At the r2SCAN+rVV10 level, an antiparallel bilayer of SnSe2 with its upper layer shifted 5/12 of the cell's long diagonal from AbC CbA stacking (under a vertical pressure of 2 GPa, sites lettered from the bottom, anions in capitals, AbC AcB is at 1/3) (remark: not checked against measurements) shows a H − H(AbC AcB) of 22.62 meV per unit cell, an interlayer separation measured between the facing planes of atoms of 2.871 angstrom and a Δφ (electrostatic potential in vacuum, above minus below) of 27.8 mV.
According to HSE06-D3(BJ) on r2SCAN+rVV10 geometries, antiparallel-stacked bilayer PtSe2 (AbC CbA) (out-of-plane pressure of 4 GPa, stacking labeled bottom to top, anions in uppercase) (remark: not checked against measurements; sensitive to the layer spacing, which this method didn't relax) has a H − H(AbC AcB) of 470.37 meV per unit cell.
At the r2SCAN+rVV10 level, antiparallel-stacked bilayer ZrSe2 (AbC CbA) (out-of-plane pressure of 4 GPa, stacking labeled bottom to top, anions in uppercase) (remark: not checked against measurements) shows a H − H(AbC AcB) of 215.36 meV per unit cell and an interlayer separation measured between the facing planes of atoms of 3.243 angstrom.